DFT results

r2SCAN ΔSCF on r2SCAN+rVV10 geometries predicts that a C atom (in C8H24N4Ta; bonded to 3 H and N; one of 8 alike) of the adsorbed product of the step Ta(NMe2)5 → Ta(NMe2)4* + NMe2* on bare a-InGaZnO4 surface (surface concentration Γ = 0.86 nm⁻²) (remark: its lab check passed, but had no case like this; one small patch, and a learned potential made the glass; the product may have lower forms) has a binding energy E_b of the carbon 1s level with respect to the vacuum level of the surface without adsorbates (calibrated to one measured line) of 291.13 eV. optB88-vdW//rev-vdW-DF2 gives CHC/IrSi(011), Si-terminated (axes b < a < c) (in-plane cell area 1.57 nm²) (remark: not checked against measurements; the surface itself rearranges; a forced packing, past saturation) a ΔE_f per adsorbate at 12.7 nm^-2 vs. CH4(g) and H2(g), mean of 4.16 eV. RPBE on r2SCAN geometries predicts that Si_N in HfN (Fm-3m, No. 225) (Δμ_i ≤ 0 and vacancy E_f ≥ 0 as the only bounds on the rich limits, no limits from other compounds) (remark: not checked against measurements) has a defect formation energy of dissolved Si, Hf-rich chemical potentials, bulk Si reference of 2.44 eV and a defect formation energy of dissolved Si, N-rich chemical potentials, bulk Si reference of 3.21 eV. ωB97M-V//r2SCAN+rVV10 gives HCl(ads) on β-Si3N4(10-10), surface termination 4.5 NH2/nm² + 4.5 NH/nm² (not dissociated, surface concentration 0.76E14 cm-2) (remark: not checked against measurements; at best metastable, as a reacted form is lower in r2SCAN+rVV10) an adsorption energy (negative if bound) of -0.22 eV.